Formula & Space group & Case & Functional & Result \\
\hline
NbV3Ni8 & Immm & +0.5% biaxial strain in the (001) plane & PBEsol & density of electronic states g(E) within roughly 0.4 eV on either side of the Fermi level 0.771 states/eV per atom; energy relative to the unstrained structure 0.881 meV/atom; average in-plane normal stress (+ tensile, − compressive) 2.328 GPa \\
Ru2PtAl3 & P2/m & - & HSE06 & density of electronic states g(E) within roughly 0.4 eV on either side of the Fermi level 0.187 states/eV per atom \\
CuNiCrS4 & I222 & - & rVV10 & density of electronic states g(E) within roughly 0.4 eV on either side of the Fermi level 0.607 states/eV per atom; largest normal-mode wavenumber at the simulation cell's Brillouin-zone center 460.2 cm^-1; mixing energy relative to Cu2CrS4 and Ni2CrS4 in the I-42m structure 5.712 meV/atom \\
HfTa2V3N6 & P-6m2 & - & HISS & density of electronic states g(E) within roughly 0.4 eV on either side of the Fermi level 0.161 states/eV per atom \\
MoZr2N & C2/m & - & LDA & density of electronic states g(E) within roughly 0.4 eV on either side of the Fermi level 0.725 states/eV per atom \\
NiGe & Pm-3m & - & HSE06 & density of electronic states g(E) within roughly 0.4 eV on either side of the Fermi level 0.356 states/eV per atom; largest normal-mode wavenumber at the simulation cell's Brillouin-zone center 210.2 cm^-1 \\
ordered Ti0.25Zr0.75Se0.25Te1.75 & Pm & - & rVV10 & density of electronic states g(E) within roughly 0.4 eV on either side of the Fermi level 0.418 states/eV per atom; polycrystalline shear modulus in the Voigt-Reuss-Hill approximation 19.22 GPa; VRH Young's modulus 47.74 GPa; ν_VRH 0.242 \\
Zr2Sn & P4/nmm & - & r2SCAN & density of electronic states g(E) within roughly 0.4 eV on either side of the Fermi level 0.774 states/eV per atom; largest normal-mode wavenumber at the simulation cell's Brillouin-zone center 241.5 cm^-1 \\
ordered Ba0.25Sr0.25Ca0.5AuAg & C2/m & - & BEEF-vdW & density of electronic states g(E) within roughly 0.4 eV on either side of the Fermi level 0.352 states/eV per atom \\
Sc4Pd3AuAg4 & Imm2 & - & PBEsol & density of electronic states g(E) within roughly 0.4 eV on either side of the Fermi level 0.508 states/eV per atom; polycrystalline shear modulus in the Voigt-Reuss-Hill approximation 42.14 GPa; VRH Young's modulus 113.2 GPa; largest normal-mode wavenumber at the simulation cell's Brillouin-zone center 244.7 cm^-1; mixing energy relative to ScAuAg and ScPdAg in the I4mm structure -1.081 meV/atom; ν_VRH 0.343 \\
Y6Zn3AlGa2 & Immm & - & SG4 & density of electronic states g(E) within roughly 0.4 eV on either side of the Fermi level 0.628 states/eV per atom; mixing energy relative to Y2ZnAl and Y2ZnGa in the Fm-3m structure -0.858 meV/atom \\
ordered WIn0.5Ga0.5O4 & Imm2 & pressurized to 1.5 GPa & HSE12 & density of electronic states g(E) within roughly 0.4 eV on either side of the Fermi level 0.206 states/eV per atom \\